Simulation summary

Ga-III (I4/mmm), (110) surface plane, 14.0 Å film / r2SCAN+rVV10 (remark: doubtful) / density of electronic states g(E) within roughly 0.2 eV on either side of the Fermi level: 0.399 states/eV per atom
Ag4HgGe2S7 (Cc), Mn-on-Ag substitution (site 2 of 4), 1 in 8 / PBE0 (remark: doubtful) / theoretical largest energy gap near the Fermi level: 1.010 eV
Ba3Si6N2O12 (P-3), C substituting for N, 1 in 4 / r2SCAN / theoretical largest energy gap near the Fermi level: 3.064 eV / theoretical HOMO-LUMO energy gap ΔE_HL: 1.891 eV [expt.: undoped Ba3Si6N2O12 (P-3): optical gap = 5.25 eV (powder, Tauc plot with exponent 1/2, diffuse reflectance)]
CdHgTe2 (cadmium mercury telluride), (001)-oriented film, about 12 Å thick (on the ordered crystal's own axes), with S for the outermost Te / WC / E_vac − E_VBM: 4.9 eV
Sn3Ge3Si (P1), neutral Ge vacancy (site 1 of 6), 42-atom cell / PBEsol / average outward movement of the atoms coordinating the defect site: -0.479 Å / max. displacement of host atoms: 2.015 Å
TaMn2Si (Fm-3m), neutral Si vacancy, 32-atom cell / SOGGA / density of electronic states g(E) within roughly 0.4 eV on either side of the Fermi level: 0.682 states/eV per atom / spin polarization around the Fermi energy: -66.05 % / cell spin magnetic moment: 11.92 Bohr magnetons / maximum atom-resolved spin moment: 1.369 Bohr magnetons
Sr-Cu-In compound SrCuIn3 (I4mm) / PBEsol / V/N: 24 Å3/atom
ZrMoSi (Pnma), (010) surface, 5.2 Å film / r2SCAN / vacuum work function: 4.0 eV
Ba-Pt-Pd compound Ba8Pt2Pd3 (C2/m) / PBEsol / density of electronic states g(E) within roughly 0.4 eV on either side of the Fermi level: 0.519 states/eV per atom
β-Sr2SiO4, Nb-on-Si substitution, 1 in 4 / TASK / theoretical largest energy gap near the Fermi level: 3.359 eV / theoretical HOMO-LUMO energy gap ΔE_HL: 2.067 eV
YAgZrS4 (yttrium silver zirconium sulfide) (Imma), Cl-on-S substitution (next to 1 Ag, 2 Y and 1 Zr), 1 in 16 / SCAN+rVV10 (remark: doubtful: it includes the strain energy of another functional's geometry) / ΔE_sub: -0.3 eV
La2AgSi3 (Fmmm), Ba substituting for La (next to 4 Ag and 8 Si), 1 in 8 / r2SCAN / density of electronic states g(E) within roughly 0.4 eV on either side of the Fermi level: 0.421 states/eV per atom
Ca2AsH (P4/nmm) / PBEsol / E_f: -1.0 eV/atom
ScInSe2 (scandium indium selenide) (R3m), (11-20) surface plane, 5.7 Å film / MVS / theoretical band gap E_g: 1.2 eV
Mg-Hf-Rh-Ga compound MgHfRhGa (F-43m) / r2SCAN / density of electronic states g(E) within roughly 0.4 eV on either side of the Fermi level: 0.422 states/eV per atom
Pb4SSeTe2 (R-3m), Cl-on-Se substitution, 1 in 4 / HSE06 / theoretical largest energy gap near the Fermi level: 0.774 eV / theoretical HOMO-LUMO energy gap ΔE_HL: 0.000 eV
LaPdGeN (P4/nmm) / r2SCAN / E_f: -1.0 eV/atom
K2NiF4-type Ca2SiO4, Hf-on-Ca substitution, 1 in 10 / r2SCAN / theoretical largest energy gap near the Fermi level: 3.994 eV / theoretical HOMO-LUMO energy gap ΔE_HL: 1.009 eV
In3Ga2PAs4 (Cm) / SevenNet-l3i5 (machine-learned potential) (remark: without LO-TO splitting) / ω_max(Γ): 322 1/cm
Pd-Au compound Pd3Au (I4/mmm), neutral Au-on-Pd antisite (site 2 of 2), 32-atom cell / MS-B86bl / density of electronic states g(E) within roughly 0.4 eV on either side of the Fermi level: 1.386 states/eV per atom
TiWSi (titanium tungsten silicide) (Pnma) / LDA / density of electronic states g(E) within roughly 0.4 eV on either side of the Fermi level: 0.485 states/eV per atom
Ag-Al compound Ag5Al3, (100)-oriented film, about 9 Å thick ({103} on the underlying tetragonal axes) / LDA / vacuum work function: 4.4 eV
La-Sc-Ni compound LaSc2Ni (P4/mmm), (110) surface plane, 9.2 Å film / r2SCAN / surface energy per unit area: 1.0 J m-2
Hf-Co-Al compound HfCoAl (P-62m) / LDA (remark: doubtful: it includes the strain energy of another functional's geometry) / E_f: -0.6 eV/atom